Compound; Case; Functional; Remark; Result
gaseous WOI2⁺; doublet, cation of: diiodooxotungsten; ωB97X-D3(BJ); -; "W-O internuclear distance 1.654 Å; distance from the tungsten centre to a ligand iodine atom 2.496 Å; I-W-I bond angle 122 deg; angle subtended at W by I and O 113 deg"
gaseous WO2HBr; -; PBE0-D3(BJ); -; "central-atom-to-ligand W-O distance 1.686 Å; central-atom-to-ligand W-H distance 1.709 Å; central-atom-to-ligand W-Br distance 2.396 Å; IAO net atomic charge on the central tungsten atom 1.57 e; QTAIM atomic charge q(W) at the central atom 2.53 e"
gas-phase reaction WF6 + B(OH)(OSiH3)2 → W(OB(OSiH3)2)F5 + HF; "second reactant: a molecular model of boron's hydroxyl; surface modeled: silica"; ωB97X-D3(BJ); -; "d(W–O) of the new bond in the first product 1.82 Å; Mayer's bond order for the new tungsten-oxygen bond in the first-listed product 1.27; Hirshfeld charge q(W) in the first product 0.97 e; length of the newly formed H–F bond in the second product 0.93 Å; MBO(H–F) for the new bond in the second product 0.97"
the third transition state in the aqueous cleavage of the W-O bond of WO2(OH)-OWO2OH (a cluster model of WO3) by HF2⁻ with NH4⁺; "3 further explicit waters, etchant at 1 mol/L, its parts already together, a path on which the metal first binds the new group; at this point: W-O breaks"; B3LYP-D4/C-PCM; -; "W–O(leaving group) distance 3.325 Å; unsigned wavenumber of the imaginary mode 45 cm-1"
gaseous WO2F2; -; PBE0-D3(BJ); -; "central-atom-to-ligand W-O distance 1.687 Å; central-atom-to-ligand W-F distance 1.842 Å; IAO net atomic charge on the central tungsten atom 2.09 e; QTAIM atomic charge q(W) at the central atom 3.02 e"
the transition state in the aqueous cleavage of the W-O bond of WO2(OH)-OWO2OH (a cluster model of WO3) by OH⁻; "6 further explicit waters, etchant at 1 mol/L, hydrolysis; at this point: W-O breaks"; B3LYP-D4/C-PCM; -; "W–O(leaving group) distance 2.837 Å; unsigned wavenumber of the imaginary mode 37 cm-1"
the first intermediate in the aqueous cleavage of the W-O bond of WO2(OH)-OWO2OH (a cluster model of WO3) by two HF; "3 further explicit waters, etchant at 1 mol/L, its parts already together, a path on which the metal first binds the new group; at this point: with the bond whole and a new group other than water on the metal"; B3LYP-D4/C-PCM; -; "W–O(leaving group) distance 1.955 Å; W–F bond distance (new bond) 1.922 Å; angle between the newly bound group and the leaving group at the reaction center 153 deg"
gaseous WO2Br2⁻; doublet, anion of: dibromodioxotungsten; ωB97X-D3(BJ); -; "distance from the tungsten centre to a ligand oxygen atom 1.723 Å; distance from the tungsten centre to a ligand bromine atom 2.506 Å; Br-W-Br bond angle 92 deg; angle subtended at W by Br and O 112 deg; O-W-O bond angle 114 deg"
gaseous W(OMe)2⁻; quartet, anion of: dimethoxotungsten; ωB97X-D3(BJ); the ion is at best metastable; "distance from the tungsten centre to a ligand oxygen atom 1.963 Å; O-W-O bond angle 174 deg"
gaseous WOCl⁻; triplet, anion of: chlorooxotungsten; ωB97X-D3(BJ); a ground state's spin is unsure; "W-O internuclear distance 1.717 Å; W-Cl internuclear distance 2.391 Å; angle subtended at W by Cl and O 159 deg"
gaseous W(OMe); name: methoxotungsten; ωB97X-D3(BJ); a ground state's spin is unsure; W-O internuclear distance 1.829 Å
gaseous WO2HCl; -; PBE0-D3(BJ); -; "central-atom-to-ligand W-O distance 1.686 Å; central-atom-to-ligand W-H distance 1.709 Å; central-atom-to-ligand W-Cl distance 2.250 Å; IAO net atomic charge on the central tungsten atom 1.61 e; QTAIM atomic charge q(W) at the central atom 2.58 e"
gas-phase protolysis WH2Cp2 + HCOOH → WH2(HCOO)Cp + CpH; -; ωB97X-D3(BJ); -; "d(W–O) of the new bond in the first product 2.08 Å; Mayer's bond order for the new tungsten-oxygen bond in the first-listed product 0.99; Hirshfeld charge q(W) in the first product 0.33 e; length of the newly formed H–C bond in the second product 1.11 Å; MBO(H–C) for the new bond in the second product 0.92"
gaseous WO(NH2)2⁻; doublet, anion of: diamidooxotungsten; ωB97X-D3(BJ); -; "W-O internuclear distance 1.721 Å; distance from the tungsten centre to a ligand nitrogen atom 2.012 Å; N-W-N bond angle 121 deg; smallest nitrogen–tungsten–oxygen angle 119 deg; max. bond angle N-W-O 120 deg"
the gas-phase reaction WCl5 + Si(OCH3)(OSiH3)3 → W(OSi(OSiH3)3)Cl4 + CH3Cl; "second reactant: a molecular model of a methoxy group; surface modeled: silica"; ωB97X-D3(BJ); -; "d(W–O) of the new bond in the first product 1.79 Å; Mayer's bond order for the new tungsten-oxygen bond in the first-listed product 1.28; Hirshfeld charge q(W) in the first product 0.61 e; length of the newly formed C–Cl bond in the second product 1.77 Å; MBO(C–Cl) for the new bond in the second product 0.97; Hirshfeld (stockholder) charge on the second product's C atom -0.08 e"
gaseous WO2Me⁻; singlet, anion of: methyldioxotungsten; ωB97X-D3(BJ); -; "distance from the tungsten centre to a ligand oxygen atom 1.736 Å; W-C internuclear distance 2.147 Å; smallest carbon–tungsten–oxygen angle 119 deg; max. bond angle C-W-O 120 deg; O-W-O bond angle 118 deg"